Calculated properties

HfPdAgGa (space group F-43m), at the lattice parameters of HfPdCuGa; LDA; DOS within ~0.2 eV of EF: 0.339 states/eV per atom; Fermi velocity averaged over the Fermi surface: 5.630 10⁵ m/s
MgZnHfTiN4 (space group P2/m), under biaxial strain of +2.4% in the (001) plane, other dimensions fixed; v2-sregTM; calculated VBM–CBM gap: 0.94 eV